Computed values

Task: estimate the LAK on r²SCAN geometries result for an O atom (bonded to 1 Ga and 3 Zn; 3.93 Å from the defect) at interstitial H (charge -1; as H on metal; nearest metals Zn at 1.7 Å, In at 1.9 Å, Zn at 2.3 Å, Zn at 2.9 Å and Ga at 3.1 Å) in amorphous mixed oxide of indium, gallium and zinc in the atomic proportions 1:1:2 (remark: such values missed their lab check; a learned potential made the glass; usually not the lowest form at this charge; includes a lasting rearrangement of the glass; the sign means little, as η is near 1).
Answer: oxygen-17 quadrupolar coupling C_Q 2.28 MHz

Task: estimate the HSE06 on r²SCAN geometries result for an O atom (bonded to 1 In, 1 Ga and 1 Zn; 2.76 Å from the defect) at interstitial H (charge -1; as a hydroxyl; nearest metals In at 2.4 Å, Zn at 2.5 Å, In at 2.6 Å, Zn at 2.6 Å and Ga at 3.5 Å) in amorphous mixed oxide of indium, gallium and zinc in the atomic proportions 1:1:4 (remark: such values missed their lab check; a learned potential made the glass; it may ionize in a larger cell; metals trap two of the electrons, and in HSE06 such forms are almost never as stable as charge +1).
Answer: oxygen-17 quadrupolar coupling C_Q 5.77 MHz

Task: estimate the DFT-r2SCAN result for an O atom (bonded to 3 In and 1 Zn at 2.10 to 2.43 Å) in InGaZnO4 (amorphous, low density, 4.75 g/cm³) (pristine, quenched model 3) (remark: such values missed their lab check; a learned potential made the glass).
Answer: oxygen-17 quadrupolar coupling C_Q 2.96 MHz and quadrupolar asymmetry 0.08

Q: What does HSE06 on r²SCAN geometries give for an O atom (bonded to 2 In and 1 Zn; to 2 In and 2 Zn without the defect; 2.21 Å from the defect) at an O vacancy holding one H (charge +1; as H on metal; the missing O was bonded to 2 In and 2 Zn; nearest metals Zn at 2.2 Å, In at 2.2 Å, Zn at 2.6 Å, Zn at 2.6 Å and In at 2.7 Å) in amorphous mixed oxide of indium, gallium and zinc in the atomic proportions 5:1:6 (remark: such values missed their lab check; a learned potential made the glass)?
A: The oxygen-17 quadrupolar coupling C_Q is 5.05 MHz.